{"compound": "Nb4AlSnC2", "space_group": "P-6m2", "method": "r2SCAN", "length of lattice vector a [Å]": 3.176, "unit cell dimension c [Å]": 13.93, "mass density [g/cc]": 7.385, "mean nearest-neighbour distance [Å]": 2.376}
{"compound": "GeAs2Te4", "space_group": "R-3m", "system": "+1.2% biaxial strain in the (0001) plane", "experimental value": "unstrained GeAs2Te4 (trigonal, R-3m): a = 4.083, c = 40.38 Å, density = 6.26 g/cm³ (X-ray density)", "method": "r2SCAN+rVV10", "length of lattice vector a [Å]": 4.135, "unit cell dimension c [Å]": 39.71, "mass density [g/cc]": 6.209, "mean nearest-neighbour distance [Å]": 2.887, "d_min(As–first shell) [Å]": 2.842, "largest As–ligand distance in the first coordination shell [Å]": 3.011}
{"compound": "ordered Sc0.25In0.25Al0.5N", "space_group": "P2/m", "system": "-1% biaxial strain in the (001) plane", "method": "r2SCAN", "length of lattice vector a [Å]": 5.205, "b [Å]": 3.031, "unit cell dimension c [Å]": 5.344, "mass density [g/cc]": 5.617, "mean nearest-neighbour distance [Å]": 2.100, "d_min(In–first shell) [Å]": 2.238}
{"compound": "Ga3Al2AsSb4", "space_group": "Imm2", "method": "HSE06", "length of lattice vector a [Å]": 4.284, "b [Å]": 4.288, "unit cell dimension c [Å]": 30.26, "mass density [g/cc]": 4.928, "mean nearest-neighbour distance [Å]": 2.610, "d_min(As–first shell) [Å]": 2.523}